DFT results

We ran PW6B95-D3(BJ)//ωB97X-D3(BJ) on the product complex of the gas-phase ligand exchange Cu(P(CH3)3)(acac) + Al(CH3)3 → Cu(P(CH3)3)(CH3) + Al(acac)(CH3)2 (singlet; acac: acetylacetonate) (remark: not checked against measurements) and found that its enthalpy minus the summed enthalpies of the isolated reactants, all at 298 K is -152.8 kJ mol⁻¹. When the point defect Ir_Si in 4H-SiC (4H, hexagonal Si site, charge state +1) is calculated with HSE06 (partly with r2SCAN force constants) + T-matrix (remark: not checked against measurements; the defect's scattering is probably a little low; a charged defect's resonance can depend on the cell's size; from a small supercell, whose images affect the defect strongly), the first (lowest) phonon-scattering resonance frequency, from phase shifts, whether sharp or broad is 3.4 THz. We ran r2SCAN ΔSCF on r2SCAN+rVV10 geometries on an F atom (in BF2; bonded to B, and to Al of the surface) of reacted BF3 (split into BF2 (on Al and N) and F (on Al)) on pristine AlN (10-10) facet (surface concentration Γ = 1.08 nm⁻²) (remark: its lab check passed, but had no case like this; other products may be lower) and found that its EB(F 1s) (adsorbate-free surface E_vac = 0, calibrated to one experimental line) is 693.31 eV. We ran ωB97M-V//ωB97X-D3(BJ) on gaseous PdCl2(tmeda) (name: dichloro(tetramethylethylenediamine)palladium) (remark: not checked against measurements; far from the other functionals) and found that its first vertical ionization energy is 8.45 eV. When the band of the antisymmetric Al-Cl stretch of Cl bonded to Al (mixed with the Al-O stretch of OH bonded to Al and Si; one mode per cell) at the reacting site after the step O-SiMe3* + AlCl3 → O-AlCl2* + SiMe3Cl (earlier: SiMe3(NMe2) binds at O-H and loses NMe2 as HNMe2) on α-cristobalite SiO2(101) surface with 4.9 single silanol groups per nm² (1.6 nm² surface cell) is calculated with r2SCAN+rVV10 (remark: not checked against measurements; the product may have lower forms; less sure, as it couples to atoms that were held), the surface-normal component of the infrared intensity per cell is 2.1 km/mol. We ran optB88-vdW//rev-vdW-DF2 on the dissociation of adsorbed CH3CH2I into adsorbed CH2CH2I and H on CO-precovered Ir(111) (7.8 CO per nm²) (supercell area of 1.03 nm²) (remark: the same calculation in rev-vdW-DF2 missed its lab check on clean surfaces' barriers; the layer rearranges into a higher form than its reference, and a lower one may exist; the barrier may be too high, as the path starts above the reactants' lowest state) and found that its activation energy from the adsorbed reactant is 1.83 eV and its reverse reaction barrier with respect to separately adsorbed products is 1.09 eV. We ran DD-PBE0 on HSE06 geometries on a C_O-Ca_Ga pair in beta-Ga2O3 (charge 0, spin 1/2, on the O site with 3 Ga at a mean 1.91 Å and the Ga site with 6 O at a mean 2.00 Å, about C1 symmetry, nucleus: Ca with 5 O at 2.16 to 2.34 Å and 1 C at 2.58 Å, part of the defect, 2.58 Å from the atom with the most spin) (remark: the isotropic part lacks core polarization) and found that its A_iso(⁴³Ca) is -19.4 MHz and its anisotropic ⁴³Ca hyperfine constant b (A∥ = a + 2b) is -2.64 MHz. We ran r2SCAN on a N_S-Nb_W pair in 2H-WS2 (space group P63/mmc, #194) (2H polytype, at the measured lattice, charge 0, Cs symmetry, local vibrational mode: the 5th highest of 5, mostly of atoms other than the defect's N, in a phonon gap) (remark: its lab check passed, but had no case like this) and found that its mode frequency (harmonic) is 206 cm-1. When N2 adsorbed on Ru(0001) precovered with 2.0 CH2CHCHCH2 per nm² (1.02 nm² cell) is calculated with rev-vdW-DF2, the shortest N–Ru bond length between adsorbate and surface is 1.94 Å and the length of the N–N bond in the adsorbed state is 1.13 Å. When Na-doped ZnTe (F-43m, 2.8×10²⁰ cm⁻³, 1.56% of Zn sites substituted) (periodic impurity array (q = 0), undoped r2SCAN+rVV10 latt. params., w/o SOC) is calculated with LAK on r2SCAN geometries (remark: not checked against measurements), the calculated undoped host band gap is 2.135 eV. When a Zn_Si-Li_i pair in Si (charge 0, spin 1/2, about C1 symmetry, nucleus: Zn with 4 Si at 2.31 to 2.50 Å and 1 Li at 2.38 Å, part of the defect, 2.5 Å from the atom with the most spin) is calculated with HSE06 (remark: probably depends on the cell's size), the ⁶⁷Zn quadrupolar coupling constant CQ is 29.8 MHz, the quadrupole asymmetry parameter is 0.85, the Voronoi spin population of the atom is 0.091 electrons, the net s-electron spin within the atom's projector augmented-wave sphere is -0.002 electrons, the p-orbital spin population in the atom's PAW sphere is 0.041 electrons and the d-projected spin magnetization within the atom's PAW sphere is 0.009 electrons. When an O atom (bonded to 3 In and 1 Zn; 3.12 Å from the defect) at an O vacancy holding one H (charge +1; as H on metal; the missing O was bonded to 3 In and 1 Zn; nearest metals In at 2.1 Å, In at 2.2 Å, In at 2.5 Å, Zn at 2.7 Å and In at 3.6 Å) in amorphous indium zinc oxide with an atomic In:Zn ratio of 2:1 is calculated with r2SCAN (remark: such values missed their lab check; a learned potential made the glass; includes a lasting rearrangement of the glass), the ¹⁷O quadrupolar coupling constant C_Q is -1.39 MHz and the η (EFG) is 0.84.